Si₀.₅Ge₀.₅(100)-(2×1):Cl (one Cl per dimer atom), etch step (*Si)GeCl3 + *Si-Cl → *Si-*Si + GeCl4(g), where the two that stay were already bonded before the step (GeCl4 leaving, with a neighbour's Cl; once the site has reacted with 2 HCl), at the Ge that starts bonded to Cl at 2.15, Cl at 2.16, Cl at 2.16 and Si at 2.45 Å, whose 2.45 Å bond breaks, 1.22 nm² cell | HSE06-D3(BJ)//r2SCAN+rVV10 (remark: r2SCAN+rVV10 missed its lab check on barriers; a higher saddle may lie on the way; includes the strain of a crowded layer; one random arrangement of the alloy; the saddle covers only part of the step) | overall activation energy (maximum energy rise from any state to any later state, desorption included) 1.90 eV
otherwise H-covered Si(110), band of the umbrella of GeH3 bonded to Si (mixed with the umbrella of GeH3 bonded to Ge; one mode per cell) at the reacting site after the step Ge2H6(g) → GeH3* + GeH3* (at two bonded surface atoms (bare Si and bare Ge)), 1.3 nm² cell | rev-vdW-DF2 (remark: the product may have lower forms) | ν̃_harm 763 cm^-1
SiC (silicon carbide) (space group P6₃mc), Si-site Ta at the C core of the vacancy-type Frank partial dislocation, 4H polytype, Burgers vector 1/4[0001], line along ⟨11-20⟩, fault plane (0001), lowest core structure found, one defect per 12.3 Å of line | DFT-r2SCAN | distance between tantalum and its closest atom in the bulk, charge +1 2.02 Å | Löwdin partial charge of Ta in the bulk for the +1 charge state 1.27 e
Bi adatom on bare InP(110) | transition-state theory on PBEsol with r2SCAN+rVV10's prefactor (remark: the same calculation in r2SCAN+rVV10 missed its lab check on barriers) | site-to-site jump frequency per path along the easiest direction at 25 °C 2.3e+08 s⁻¹ | site-to-site jump frequency per path along the easiest direction at 100 °C 1.3e+09 s⁻¹ | site-to-site jump frequency per path along the easiest direction at 250 °C 1e+10 s⁻¹ | site-to-site jump frequency per path along the easiest direction at 400 °C 3.1e+10 s⁻¹